Within r2SCAN ΔSCF on r2SCAN+rVV10 geometries, an O atom (bonded to C and Ru, and to Ru of the surface; O-C 1.39 Å, O-Ru 2.08 Å, O-surface Ru 2.04 Å) of intact adsorbed Ru(acac)3 on bare Ru(0001) surface (coverage = 0.63/nm2) (remark: its lab check passed, but had no case like this; partly dissociated, with a bond stretched by over 18%) is found to have a core-level O 1s binding energy (from the Fermi level, calibrated to one measured line) of 531.17 eV.
An O atom (in C9H17N2O3Zr; bonded to 2 O) of the adsorbed product of the step O-Zr(C5H5)(NMe2)2* + O3 → O-Zr(NMe2)2(C5H5O3)* (earlier: ZrCp(NMe2)3 binds at O-H and loses NMe2 as HNMe2) on (101) surface of α-cristobalite SiO2 with a single-silanol density of 4.9 nm⁻² (coverage = 0.61/nm2) was studied in r2SCAN ΔSCF on r2SCAN+rVV10 geometries (remark: its lab check passed, but had no case like this; the product may have lower forms; less sure, as electrons probably drifted into a level that the hole pulls down), where its core-level O 1s binding energy (from the vacuum level of the adsorbate-free surface, calibrated to one measured line) equals 540.10 eV, its core-level O 1s binding-energy shift (relative to the substrate's own line) equals 2.13 eV and its final-state (screening) part of the O 1s shift (relative to the substrate's own line) equals -1.25 eV.
An O atom (in HO2; bonded to O, and to Si of the surface) of the adsorbed product of the step NH2* + H2O2 → OOH* + NH3 on NH2-, OH- and NH-terminated amorphous Si2N2O (1.7, 3.4 and 3.4 per nm², respectively) (coverage = 0.85/nm2) was studied in PBEsol ΔSCF on r2SCAN+rVV10 geometries (remark: its lab check passed, but had no case like this; one small patch, and a learned potential made the glass; the surface is metastable, as it has a lower form; the product may have lower forms; less sure, as electrons probably drifted into a level that the hole pulls down), where its core-level O 1s binding energy (from the vacuum level of the adsorbate-free surface, calibrated to one measured line) equals 538.31 eV and its core-level O 1s binding-energy shift (relative to the substrate's own line) equals 1.96 eV.
An O atom (bonded to 3 Al at 1.74 to 1.90 Å; 3.6 Å into the amorphous Al2O3 from the electrode's outer plane) in a stack of TaN(001)/a-Al2O3/TaN(001) MIM structure was studied in LAK ΔSCF on r2SCAN geometries (remark: atoms' shifts narrowly missed their lab check; one small model of the interface; the stack has a lower, rebuilt form; the oxide's binding energies are probably too high), where its core-level O 1s binding energy (from the Fermi level, calibrated to one measured line) equals 532.38 eV.
An O atom (in a molecule with no bond to the surface; bonded to C and Si; one of 3 alike) of intact adsorbed Si(nPr)(OMe)3 on β-Si3N4(0001) (6.0 NH2/nm², 6.0 NH/nm²) (coverage = 0.67/nm2) was studied in PBEsol ΔSCF on r2SCAN+rVV10 geometries (remark: its lab check passed, but had no case like this), where its core-level O 1s binding energy (from the vacuum level of the adsorbate-free surface, calibrated to one measured line) equals 537.44 eV.
Within r2SCAN ΔSCF on r2SCAN+rVV10 geometries, an O atom (in C4H11O3P; bonded to P, and to Si of the surface) of reacted BuPO3H2 (bonded to the surface, from which Cl came loose) on silicon (100) surface in the 2×1 reconstruction with one chlorine atom bonded to each dimer atom (coverage = 0.42/nm2) (remark: its lab check passed, but had no case like this; other products may be lower) is found to have a core-level O 1s binding energy (from the vacuum level of the adsorbate-free surface, calibrated to one measured line) of 538.56 eV.
Within r2SCAN ΔSCF, an O atom (bonded to 1 Al at 1.78 Å and 2 Hf at 2.03 to 2.15 Å; bonded to the added Al; 1.7 Å into the amorphous HfO2 from the electrode's outer plane) at Al on Ta's site (in the electrode's outer plane) in a stack of amorphous HfO2 capacitor with TaN(001) electrodes and 4.8 excess O atoms per nm² (remark: atoms' shifts narrowly missed their lab check; one small model of the interface; the stack has a lower, rebuilt form; the oxide's binding energies are probably too high) is found to have a core-level O 1s binding energy (from the Fermi level, calibrated to one measured line) of 531.07 eV.
A surface O atom (bonded to H and 2 Ti; 1.1 Å below the adsorbate-free surface's top heavy atom) beside the adsorbed product of the step O-H* + TiCl4 → O-TiCl3* + HCl on hydroxylated anatase TiO2 (001) facet with 4.7 singly coordinated OH groups per nm² (coverage = 0.78/nm2) was studied in r2SCAN ΔSCF on r2SCAN+rVV10 geometries (remark: its lab check passed, but had no case like this; the real surface's full reconstruction is left out; the product may have lower forms), where its core-level O 1s binding energy (from the vacuum level of the adsorbate-free surface, calibrated to one measured line) equals 536.97 eV, its core-level O 1s binding-energy shift (relative to the substrate's own line) equals 1.31 eV, its initial-state part of the O 1s shift (relative to the substrate's own line) equals 0.18 eV and its final-state (screening) part of the O 1s shift (relative to the substrate's own line) equals 1.13 eV.
An O atom (bonded to C; 5.4 Å above the adsorbate-free surface's top heavy atom) of intact adsorbed W(CO)6 on bare monoclinic HfO2(-111) (coverage 0.76 per nm²) was studied in r2SCAN ΔSCF on r2SCAN+rVV10 geometries (remark: its lab check passed, but had no case like this), where its core-level O 1s binding energy (from the vacuum level of the adsorbate-free surface, calibrated to one measured line) equals 537.99 eV, its core-level O 1s binding-energy shift (relative to the substrate's own line) equals 2.51 eV, its initial-state part of the O 1s shift (relative to the substrate's own line) equals 1.92 eV and its final-state (screening) part of the O 1s shift (relative to the substrate's own line) equals 0.59 eV.
Within r2SCAN ΔSCF on r2SCAN+rVV10 geometries, a surface O atom (bonded to H, and to Si of the adsorbate; 1.9 Å above the adsorbate-free surface's top heavy atom) beside reacted SiH3(NMe2) (split into C2H7NSi (on Ir and O), H (on Ir) and OH (with O from the slab, with no bond to the surface)) on p(2×2)-O/Ir(111) (0.25 ML, fcc hollow) (coverage = 0.98/nm2) (remark: its lab check passed, but had no case like this; other products may be lower) is found to have a core-level O 1s binding energy (from the Fermi level, calibrated to one measured line) of 531.29 eV.
Within PBEsol ΔSCF on r2SCAN+rVV10 geometries, a surface O atom (bonded to H and In, and to Al of the adsorbate; 0.7 Å above the adsorbate-free surface's top heavy atom) beside the adsorbed product of the step O-H* + O-AlMeCl* → (O)2AlCl* + CH4 (earlier: AlMe2Cl monomer binds at O-H and loses Me as CH4) on amorphous InGaZnO4 surface at a coverage of 6.9 OH per nm² (coverage = 0.86/nm2) (remark: its lab check passed, but had no case like this; one small patch, and a learned potential made the glass; the surface is metastable, as it has a lower form; the product may have lower forms) is found to have a core-level O 1s binding energy (from the vacuum level of the adsorbate-free surface, calibrated to one measured line) of 536.73 eV and a core-level O 1s binding-energy shift (relative to the substrate's own line) of 2.08 eV.
A surface O atom (bonded to H and Ge, and to Zn of the adsorbate; donating an H bond to O; level with the adsorbate-free surface's top heavy atom) beside reacted ZnEt2 (split into C2H6OZn (with OH from the slab, on O) and C2H5 (on Ge)) on (OH + H)/Ge(100)-(2×1) (one pair per dimer, all OH on one side of the row) (coverage = 0.78/nm2) was studied in PBEsol ΔSCF on r2SCAN+rVV10 geometries (remark: its lab check passed, but had no case like this; other products may be lower), where its core-level O 1s binding energy (from the vacuum level of the adsorbate-free surface, calibrated to one measured line) equals 536.44 eV.